Relaxed structures from a DFT study of the aqueous cleavage of the Zr-N bond of Zr(OH)3-NHZr(OH)3 (a cluster model of the oxidised surface of a nitride of Zr) by H3PO4; 3 further explicit waters

They can include metastable forms and fragments. Learned potentials proposed many of the starting structures.

An intermediate (16 H, 1 N, 13 O, 1 P and 2 Zr atoms, singlet), relaxed in B3LYP-D4 in a continuum of water:
33
pbc="F F F"
O -0.289 -3.389 1.905
Zr -0.042 -2.863 0.022
O -0.466 -4.572 -0.889
O 1.906 -2.327 0.274
N -1.72 -1.403 0.231
Zr -1.341 0.816 0.044
O -1.268 0.468 -1.963
O -3.193 1.269 0.531
O -1.147 3.071 -0.113
O -0.35 0.657 1.966
P 1.12 0.939 1.511
O 2.047 -0.291 1.852
O 0.882 1.019 -0.031
O 1.736 2.157 2.13
O 0.123 -1.773 -1.97
O 1.035 4.306 0.673
O 2.406 -0.372 -1.815
H -0.392 -3.031 2.796
H -0.179 -4.822 -1.779
H 2.421 -1.984 -0.477
H -2.424 -1.629 -0.483
H -2.073 0.542 -2.499
H -3.735 2.004 0.846
H -1.917 3.612 0.118
H -0.324 3.589 0.16
H 1.96 -1.112 1.252
H -0.497 -0.997 -2.107
H 1.017 -1.352 -2.086
H -2.172 -1.591 1.131
H 0.841 5.06 1.25
H 1.361 3.584 1.277
H 2.731 0.164 -2.554
H 1.94 0.25 -1.203

An intermediate (16 H, 1 N, 13 O, 1 P and 2 Zr atoms, singlet), relaxed in B3LYP-D4 in a continuum of water:
33
pbc="F F F"
O 2.192 2.709 -2.428
Zr 1.447 2.167 -0.658
O 2.441 3.534 0.408
O 2.994 0.679 0.137
N 0.903 0.133 -1.557
Zr 0.008 -1.575 -0.444
O -0.972 -3.273 0.718
O 0.481 -2.946 -1.761
O 1.594 -1.464 0.836
O -3.691 -0.56 0.713
P -2.386 -0.093 0.146
O -1.139 -0.353 1.056
O -2.511 1.448 -0.156
O -1.912 -0.859 -1.131
O -0.484 2.814 -0.936
O 0.535 1.624 1.425
O -3.335 -2.987 1.829
H 2.782 3.449 -2.629
H 3.121 3.572 1.093
H 3.541 0.996 0.872
H 0.291 0.353 -2.351
H -1.863 -3.19 1.184
H 0.368 -3.784 -2.223
H 1.456 -1.307 1.783
H 1.77 -0.22 -1.978
H -0.151 0.897 1.38
H -0.938 -4.158 0.324
H -1.675 1.953 -0.476
H -0.704 3.226 -1.786
H 2.565 -0.18 0.444
H 0.12 2.365 1.891
H -3.292 -2.89 2.793
H -3.555 -2.081 1.481

An intermediate (16 H, 1 N, 13 O, 1 P and 2 Zr atoms, singlet), relaxed in B3LYP-D4 in a continuum of water:
33
pbc="F F F"
O 1.378 3.356 -2.247
Zr 1.028 2.492 -0.481
O 2.066 3.834 0.575
O 2.842 1.152 -0.15
N 0.56 0.527 -1.575
Zr 0.09 -1.426 -0.618
O -0.44 -3.361 0.461
O 0.309 -2.56 -2.198
O 1.93 -1.253 0.265
O -3.452 -1.095 1.205
P -2.334 -0.374 0.518
O -0.922 -0.589 1.173
O -2.676 1.164 0.514
O -2.008 -0.866 -0.924
O -0.986 2.887 -0.352
O 0.498 1.574 1.589
O -2.542 -3.496 2.033
H 1.059 3.097 -3.123
H 2.852 3.858 1.136
H 3.464 1.441 0.536
H -0.21 0.771 -2.207
H -1.216 -3.438 1.102
H 0.004 -3.304 -2.733
H 2.585 -1.963 0.184
H 1.367 0.362 -2.186
H 1.263 1.365 2.146
H -0.417 -4.18 -0.058
H -1.972 1.818 0.15
H -1.398 3.332 -1.108
H 2.597 0.191 0.055
H -0.049 0.74 1.537
H -2.95 -2.618 1.804
H -2.321 -3.44 2.975

The products' complex (16 H, 1 N, 13 O, 1 P and 2 Zr atoms, singlet), relaxed in B3LYP-D4 in a continuum of water:
33
pbc="F F F"
O -1.474 -0.474 -1.299
Zr -0.103 -1.96 -0.984
O 1.124 -0.691 0.418
O 1.266 -1.466 -2.344
N 1.164 -3.618 0.151
Zr 0.562 2.888 -0.25
O 0.567 4.52 -1.384
O 1.424 3.686 1.36
O -0.503 1.818 -1.957
O -2.198 1.92 3.003
P -1.418 1.119 1.837
O -1.095 2.191 0.747
O -2.423 0.114 1.316
O -0.14 0.529 2.39
O -0.958 -3.496 -1.894
O -1.262 -2.22 0.995
O 2.065 1.577 -0.666
H -0.882 0.892 -1.753
H 1.552 0.094 -0.028
H 1.886 -0.724 -2.293
H 1.86 -4.048 -0.465
H 0.666 -0.299 1.222
H 1.635 3.348 2.24
H -0.057 1.763 -2.816
H 0.58 -4.382 0.504
H 2.949 1.755 -0.312
H -1.648 2.587 3.447
H 1.674 -3.241 0.954
H -0.972 -4.461 -1.925
H -2.019 -0.196 -0.533
H -1.877 -2.968 1.035
H -0.161 4.834 -1.94
H -1.785 -1.389 1.222
